## clean Ru(0001) surface, C atom (bonded to H, C and S, and to Ru of the surface; one of 2 alike) of intact adsorbed thiophene, coverage 0.99 per nm²
RPBE ΔSCF on r2SCAN+rVV10 geometries results
remark: not checked against measurements; at best metastable, as a reacted form is lower
core-level C 1s binding-energy shift (relative to C bonded to H, C and S in gaseous thiophene, after adding the adsorbate-free surface's work function): -1.30 eV

## SiO2(101) (α-cristobalite, single SiOH: 4.9 nm⁻²), C atom (in C4H11NSi; bonded to 2 H and N) of the adsorbed product of the step O-SiMe2(NMe2)* + H → O-SiMe2(NMeCH2)* + H2 (earlier: SiMe2(NMe2)2 binds at O-H and loses NMe2 as HNMe2), coverage 0.61 per nm²
HSE06 ΔSCF on r2SCAN+rVV10 geometries results
remark: not checked against measurements; the product may have lower forms; about the mean of a spin-split line
change in C 1s binding energy from that of C bonded to one N and 3 H in bis(dimethylamino)dimethylsilane vapour: -0.40 eV